Within AM05+U, Sc$_{2}$PbHfO$_{6}$ (R3) is found to have a mean electronic relative permittivity of 5.395, a long-wavelength refractive index (mean over directions) of 2.323 and a birefringence (extraordinary less ordinary index) of -0.067.

Within DFT-PBEsol, LaZnPO (R$\bar{3}$m) (remark: doubtful) is found to have a mean electronic relative permittivity of 8.932, a mean lattice thermal conductivity at 300 K of 9.639 W/(m K), a lattice thermal conductivity across the c axis at 300 K of 11.31 W/(m K), a lattice thermal conductivity along the c axis at 300 K of 6.290 W/(m K), a mean lattice thermal conductivity at 300 K with a single isotope of each element of 9.885 W/(m K) and a long-wavelength refractive index (mean over directions) of 2.989.

Within DFT-PBEsol, MgCd3SeTe3 (R3m) (remark: doubtful) is found to have a mean electronic relative permittivity of 7.801 and a long-wavelength refractive index (mean over directions) of 2.793.

Within DFT (r2SCAN), TeSe2 (P41212) (remark: doubtful) is found to have a mean electronic relative permittivity of 15.43 and a long-wavelength refractive index (mean over directions) of 3.928.

Within r2SCAN+D4, CuBSSe (I212121) is found to have a mean electronic relative permittivity of 8.369 and a long-wavelength refractive index (mean over directions) of 2.893.

Within DFT-PBEsol, CaMgHgF6 (Imm2) is found to have a mean electronic relative permittivity of 2.728 and a long-wavelength refractive index (mean over directions) of 1.652.

ordered Cs$_{0.5}$K$_{1.5}$AgAs (Pm) was studied in DFT-PBEsol (remark: doubtful), where its mean electronic relative permittivity equals 7.220 and its long-wavelength refractive index (mean over directions) equals 2.687.

Within DFT (r2SCAN), CsNaPdH$_{2}$ (I4mm) (remark: doubtful: two programs disagree under PBEsol) is found to have a mean electronic relative permittivity of 6.548 and a long-wavelength refractive index (mean over directions) of 2.559.